First-principles data

| Compound | Symmetry | Theory | Result |
|---|---|---|---|
| Ca2RuGe2 | C2/m | DFT-r2SCAN | mean Bader atomic volume of calcium 14.6 Å³; mean Bader atomic volume of ruthenium 23.6 Å³; mean Bader atomic volume of germanium 27.7 Å³ |
| CsNaSeF6 | P312 | DFT-r2SCAN | mean Bader atomic volume of cesium 37.9 Å³; mean Bader atomic volume of sodium 8.4 Å³; mean Bader atomic volume of selenium 9.7 Å³; mean Bader atomic volume of fluorine 17.6 Å³ |
| BaRhIn4 | Cmcm | DFT-r2SCAN | imaginary dielectric function ε2 (interband only) at 3 eV 8.6; imaginary dielectric function ε2 (interband only) at 5 eV 5.2 |
| Ag3P2O7 | Imma | DFT-r2SCAN | bulk elastic modulus 69 GPa |
| CaYPd2Ga2 | P-3m1 | DFT-r2SCAN | formation energy per atom -0.82 eV per atom |
| YRhCu4 | Cmmm | DFT-r2SCAN | electric field gradient Vzz at Y -5.90 ×10²¹ V/m²; Y quadrupolar asymmetry parameter ηQ 0.71; electric field gradient Vzz at Rh -10.5 ×10²¹ V/m²; Rh quadrupolar asymmetry parameter ηQ 0.61 |
| Ru3Si | P4/mmm | DFT-r2SCAN | modulus of elasticity in shear 184 GPa; E-modulus 459 GPa; Poisson's ratio 0.25; crystal density 10.6 g/cm³; inverse volume compressibility 304 GPa; universal elastic anisotropy (AU) 0.20 |
| Sr6MgAu | Amm2 | DFT-r2SCAN | net magnetic moment μ 0.06 μB/atom |
| Rb2AgEuCl6 | Fm-3m | r²SCAN+rVV10 | formation energy per atom -2.02 eV per atom |
| V4AuGeC2 | P-6m2 | DFT-r2SCAN | bandgap calculated with spin–orbit coupling (SOC) 0.00 eV |
| MnCrTe4 | P2/m | r²SCAN+rVV10 | modulus of elasticity in shear 14.3 GPa; E-modulus 38.1 GPa; Poisson's ratio 0.33; crystal density 6.50 g/cm³; inverse volume compressibility 35.4 GPa; universal elastic anisotropy (AU) 2.1 |
| Mg3Rh2Ga | Fd-3m | DFT-r2SCAN | imaginary dielectric function ε2 (interband only) at 0.5 eV 82; imaginary dielectric function ε2 (interband only) at 0.75 eV 57; imaginary dielectric function ε2 (interband only) at 1 eV 33; imaginary dielectric function ε2 (interband only) at 1.25 eV 35; imaginary dielectric function ε2 (interband only) at 1.5 eV 28; imaginary dielectric function ε2 (interband only) at 2 eV 19 |